rVV10 gives ordered WSe1.5Te0.5 (space group #187) a lowest optical phonon frequency at Γ (imaginary shown as negative) of 14.16 cm^-1. DFT-r2SCAN predicts that ZnTiO3 (space group #62) has a lowest optical phonon frequency at Γ (imaginary shown as negative) of -102.2 cm^-1, a mean electronic dielectric constant ε_∞ of 6.440 and a direction-averaged n(0) of 2.538. DFT-PBEsol predicts that Na3Nb2BiO9 (space group #164) has a lowest optical phonon frequency at Γ (imaginary shown as negative) of -108.2 cm^-1, a mean electronic dielectric constant ε_∞ of 5.633 and a direction-averaged n(0) of 2.373. HISS gives CsCoO2 (space group P4/nmm) (remark: not the ground state) a lowest optical phonon frequency at Γ (imaginary shown as negative) of 53.39 cm^-1.